Calculated properties

r2SCAN+rVV10 predicts that HfCl4 adsorbed on a full inhibitor layer of 1-hexyne (bound by BuCCH + OH* → C6H9* + H2O; 5.0 per nm²) on amorphous HfO2 with 6.7 OH/nm² (1.19 nm² surface unit cell) (remark: not checked against measurements; one patch of a glass that a learned potential made) has an adsorption energy of the intact molecule, negative when bound of -0.47 eV.
optB88-vdW//r2SCAN+rVV10 gives triisobutylaluminium adsorbed on a full inhibitor layer of (dimethylamino)trimethylsilane (bound by SiMe3(NMe2) → SiC5H14N* + ½ H2; 2.0 per nm²) on clean W(110) (1.48 nm² surface unit cell) (remark: not checked against measurements) an adsorption energy of the intact molecule, negative when bound of -1.05 eV.